Computed values

Q: What does PBE0-D3(BJ) give for the gas-phase reaction RuCp(dmpd) + H2 → Ru(dmpd)H + CpH (dmpd: 2,4-dimethylpentadienyl) (remark: not checked against measurements; the saddle lies below the separated products; oxidative addition wasn't searched)?
A: The single-step enthalpy barrier at 298 K from separated reactants is 176.5 kJ mol⁻¹ and the ΔS‡ (298 K, 1 bar), one step, relative to separated reactants is -118 J/(mol K).

Q: What does CCSD(T)//ωB97X-D3(BJ) give for the gas-phase dissociation PtI → Pt + I (remark: not checked against measurements; includes a large, rough spin-orbit shift; a ground state's spin is unsure)?
A: The D_0 is 2.49 eV.

Q: What does DFT (LDA) give for wurtzite ZnO with La on 8.33% of the cation sites and compensating vacancies on 4.17% of the cation sites (stress-free, one quasi-random Zn42La4O48 cell) (remark: the same calculation in r2SCAN+rVV10 missed its lab check)?
A: The in-plane optical dielectric constant (perpendicular to c) is 4.73 and the high-frequency relative permittivity ε∞ along c is 4.86.

Task: estimate the HSE06 + Boltzmann transport with a constant mean free path result for YPd2O4 (I41/a) (r2SCAN lattice parameters and atomic positions) (remark: the same calculation in r2SCAN missed its lab check; the mean Hall coefficient's sign depends on the scattering that is assumed; so anisotropic that a polycrystal's value can lie far from the mean; numerically unsure, as it hardly conducts in one direction).
Answer: apparent carrier concentration from the magnitude of the mean Hall coefficient at 295 K 4.87 ×10²² cm⁻³

Task: estimate the harmonic transition-state theory on r2SCAN+rVV10//rev-vdW-DF2 result for the reaction SiCl3F* → SiCl2F* + Cl* on Ru/Si-terminated CsCl-type RuSi(110) (remark: the same calculation in rev-vdW-DF2 missed its lab check on barriers; DFT didn't follow the whole path).
Answer: log10(k1/s⁻¹), forward step, T = 200 °C 5.1, log10(k1/s⁻¹), forward step, T = 300 °C 6.2, log10(k1/s⁻¹), forward step, T = 400 °C 7.1, 300 °C reverse rate constant per site at unit coverages, log10(k/s⁻¹) -2.1 and log10 of the fraction of gas-phase collisions with the surface that lead to reaction at 300 °C -5.9

Task: estimate the PBEsol ΔSCF on r2SCAN+rVV10 geometries result for a surface O atom (bonded to H and Si, and to Al of the adsorbate; donating an H bond to O; level with the adsorbate-free surface's top heavy atom) beside intact adsorbed AlMe2Cl on (2×1)-reconstructed Si(100) surface with one Si–OH and one Si–H per dimer, all Si–OH on the same side of the row (adsorbed at a surface density of 0.85 × 10¹⁴ per cm²) (remark: its lab check passed, but had no case like this).
Answer: binding energy Eb of the oxygen 1s level with respect to the vacuum level of the surface without adsorbates (calibrated to one measured line) 537.45 eV

Q: What does rev-vdW-DF2 give for adsorbed CH2C(O)CHC(C)O on Ru(0001)?
A: The net atoms-in-molecules (AIM) charge of the adsorbate is -1.43 e, the work function change upon adsorption at one adsorbate per 1.02 nm² is -0.15 eV and the maximum harmonic vibrational wavenumber of the adsorbate is 3100 cm⁻¹.

Task: estimate the hybrid DFT (HSE06) result for (Mg, Si)-codoped w-GaN with Mg on 25% and Si on 25% of cation sites (stress-free, Ga24Mg12Si12N48 SQS supercell, one configuration, monodomain) (remark: the same calculation in r2SCAN+rVV10 missed its lab check).
Answer: piezoelectric tensor component d33 4.1 pm/V, piezoelectric tensor component d31 -1.8 pm/V, piezoelectric tensor component d15 -2.7 pm/V and effective thin-film piezoelectric constant d33,f, clamped in plane, along c 3.08 pm/V

Q: What does DFT (r2SCAN) give for an H atom (neighbours In at 1.82 Å (which has 5 O), In at 1.86 Å (4 O); nearest O at 2.49 and 2.58 Å) at interstitial H (charge -1; as H on metal; nearest metals In at 1.8 Å, In at 1.9 Å, Ga at 3.1 Å, In at 3.2 Å and In at 3.4 Å) in amorphous In-Ga oxide (In:Ga = 3:1) (remark: such values missed their lab check, which had only other elements; a learned potential made the glass; usually not the lowest form at this charge; includes a lasting rearrangement of the glass)?
A: The C_Q(²H) is 0.080 MHz and the electric field gradient asymmetry parameter is 0.12.

Task: estimate the HISS result for N on O's site in amorphous In-Ga-Zn oxide (In:Ga:Zn = 5:1:3) (at an O site originally bonded to Zn at 1.91 Å, Zn at 1.99 Å, In at 2.25 Å) (remark: a learned potential made the glass; not checked against measurements, and a related check on crystals missed; one site in one model).
Answer: (+/−) defect level below the bottom of the conduction band 0.61 eV and (+/−) defect level above the top of the valence band 2.18 eV

Q: What does DD-r2SCAN give for V_N in β-silicon nitride (charge-state-specific ground-state geometry) (remark: the supercell may bias an open shell's anisotropy; not checked against measurements)?
A: The P_min (q = 0), lowest principal value of the elastic dipole tensor Pij (P > 0 for expansion) is -11.2 eV, the P2 (q = 0), elastic dipole tensor eigenvalue with P1 ≤ P2 ≤ P3 (positive for expansion) is -3.3 eV and the maximum eigenvalue of the elastic dipole tensor Pij for q = 0 (positive = expansive) is 5.1 eV.

Q: What does dielectric-dependent range-separated hybrid r2SCAN give for Al substituting for Se in free-standing monolayer 2H-MoSe2?
A: The thermodynamically stable charge state with the Fermi level at mid-gap is 0.00 e, the maximum stable defect charge q_max is 1 e and the most negative stable charge state is -1 e.

Q: What does hybrid DFT (HSE06) give for the N_O–F_i pair in alpha-quartz silica (charge-state-specific ground-state geometry) (remark: the supercell may bias an open shell's anisotropy; not checked against measurements)?
A: The rate of change of the formation energy with equibiaxial tensile strain in (001), charge +1, Fermi level at the top of the valence band is -31 meV/%, the strain derivative of the defect formation energy for uniaxial stress along [100] (tensile strain positive), charge state +1, EF at the VBM, minimum over defect orientations is -20 meV/% and the formation energy change per unit tensile strain under [100] uniaxial stress, highest value over orientations, q = +1, EF at the valence band maximum is -7 meV/%.

Q: What does CCSD(T)//ωB97X-D3(BJ) give for dissociative electron attachment to gas-phase SiH2FBr yielding Br⁻ and SiH2F (remark: not checked against measurements)?
A: The thermochemical threshold at 0 K is 0.85 eV.

Q: What does r2SCAN with semicore states give for an O atom (bonded to 2 Ga and 1 Zn at 1.84 to 1.92 Å) in amorphous InGaZnO4 of low density (5.24 g/cm³) (defect-free, quenched sample 6) (remark: such values missed their lab check; a learned potential made the glass)?
A: The ¹⁷O QCC (C_Q) is 4.36 MHz.

Q: What does r2SCAN+rVV10 give for Al on Ag(111) in pseudomorphic registry (θ = 2 ML)?
A: The vacuum level relative to the Fermi level is 4.13 eV, the shortest distance between the first layer and substrate Ag atoms is 2.75 angstrom, the average Bader charge of the first-layer atoms is 0.40 e and the absolute Hirshfeld spin moment per atom of the top layer is 0.00 μ_B.